[r²SCAN+U+rVV10] RbBiNiBr6 [P312]: electron density of states mass = 10 m_e, effective density of conduction states at 300 K = 7.9e+20 per cm³, distance to the next conduction band of its spin = 0.02 eV, distance to the conduction bottom of the other spin = 1.06 eV, hole mass = 9.6 m_e, hole density of states mass = 12 m_e
[r²SCAN+U] ordered Sr0.5Ca3.5Mn3TiO12 [Amm2]: net moment = 0.00 μB per atom
[DFT (r2SCAN)] Ti4ZnInC2 [P-6m2]: electrons per atom (filled shells, In 5p) = 2.4, band centre from the Fermi level (filled shells, In 5p) = -2.89 eV, electrons per atom (filled shells, C 2p) = 3.4, band centre from the Fermi level (filled shells, C 2p) = -3.41 eV
[DFT (r2SCAN)] Ca2Zn4GaGe3 [P-4m2]: colour CIELAB (L*) = 75, colour CIELAB (a*) = 3, colour CIELAB (b*) = -7, colour CIELAB (C*) = 8